{"formula": "LaCoIr", "sg": "Imma", "xc": "rMS-RPBEl", "remark": "doubtful: it includes the strain energy of another functional's geometry", "formation energy per atom [eV/atom]": -0.4}
{"formula": "Pt2PdGe", "sg": "Fmmm", "case": "Sn_Ge defect, sublattice concentration 1/8", "xc": "MS-PBEl", "electronic DOS in a window of about ±0.4 eV centered on the Fermi energy [states/eV per atom]": 0.355}
{"formula": "GeS2", "sg": "P4_2/nmc", "case": "Mn_Ge defect, sublattice concentration 1/8", "xc": "r2SCAN+D3(BJ)", "spectral reflectance at 589 nm [%]": 20.10, "refractive index at 589 nm": 2.612, "refractive index at 193 nm": 2.026}
{"formula": "Fr4RbBr5", "sg": "Immm", "xc": "PBEsol", "calculated energy band gap [eV]": 3.8}